DFT results

Task: estimate the r²SCAN+SOC result for the (010) surface of Cu2TeSe3 (Cc) (5.7 Å film) (remark: doubtful: it includes the strain energy of another functional's geometry).
Answer: surface energy γ 0.19 J/m^2

Q: What does HISS give for orthorhombic PdV(110) (Pnma) (film thickness 3.9 Å)?
A: The electronic density of states near the Fermi level (within about 0.2 eV) is 0.506 states/eV per atom.

Task: estimate the MACE-MPA-0 (machine-learned potential) result for MnFe2Pt (I4/mmm) (remark: not the ground state; doubtful: it relaxed to a cell whose proportions differ from the given one's by over 8%).
Answer: lowest zone-centre optic mode frequency (negative when imaginary) 148.2 cm^-1

Task: estimate the optB86b-vdW result for tetragonal GaNiPt2 (P4/mmm).
Answer: electronic density of states near the Fermi level (within about 0.4 eV) 0.824 states/eV per atom

Q: What does EAM (force field) give for the (010) surface of MgPd6Ag5 (Cmmm) (12.0 Å film)?
A: The surface energy γ is 1.32 J/m^2.

Task: estimate the r2SCAN result for a 2D sheet of monoclinic SnGeSb4Te8 (C2/m) (2-layer slab).
Answer: IP 4.70 eV

Task: estimate the r2SCAN result for a neutral missing S atom in a sheet of Hf3SSe2Te3 (supercell size: 36 atoms).
Answer: calculated maximum bandgap in the neighbourhood of the Fermi energy 0.561 eV and calculated energy of the lowest unoccupied state relative to the highest occupied state 0.000 eV

Task: estimate the LDA result for orthorhombic Au2CuAg5 (Pmm2) (remark: doubtful: it includes the strain energy of another functional's geometry).
Answer: ΔH_mix relative to Ag5Cu3 (Pmm2) and Ag5Au3 (Pmm2) 2.512 meV atom⁻¹

Task: estimate the r²SCAN+rVV10 result for tetragonal Al2CuNiIr2Zr2 (P-4m2).
Answer: electronic density of states near the Fermi level (within about 0.4 eV) 0.605 states/eV per atom

Q: What does LDA give for Pt substituting for Ir in TaIrGe (F-43m) (1 in 8) (remark: doubtful: it includes the strain energy of another functional's geometry)?
A: The substitution energy E_sub is 0.95 eV.

Task: estimate the mBJ result for tetragonal Ta4ZnCa3N4O8 (P-42m).
Answer: calculated bandgap energy 2.50 eV

Q: What does rev-vdW-DF2 give for Ga replacing Ge (next to 4 Au and 4 Hf) in tetragonal Au2ZrHfGe4 (P4mm) (site fraction 1/16)?
A: The electronic density of states near the Fermi level (within about 0.4 eV) is 0.446 states/eV per atom.